Simulation summary

B2 CoGa (111) (space group Pm$\bar{3}$m), Ga-terminated, with Co beneath and, on the other side, Co-terminated, with Ga beneath
functional: r2SCAN meta-GGA
avg. surface energy γ$_s$: 2.00 J/m^2
half the trace of the mean surface stress tensor (tensile positive): 1.8 N/m

paraelectric hexagonal yttrium manganite (space group P6$_3$/mmc)
functional: r2SCAN+U
shortest Mn–O bond length: 1.86 angstrom
shortest Y–O bond length: 2.28 angstrom

Cd$_4$Te$_5$Zn (space group R3m), nitrogen replacing tellurium ($\mathrm{N_{Te}}$), 3a (0, 0, 0.95), allowed μ$_i$ giving the lowest defect ΔH$_f$
functional: r2SCAN+rVV10 with HSE06 band edges
formation energy (E$_F$ = E$_g$/2): 2.58 eV

As$_4$Ga$_4$SZn (space group R3m), magnesium replacing gallium ($\mathrm{Mg_{Ga}}$), 3a site at (0, 0, 0.4)
functional: HSE06 hybrid DFT
trap level E$_t$ − E$_v$ (0/-): 0.04 eV
trap depth E$_c$ − E$_t$ (0/-): 1.39 eV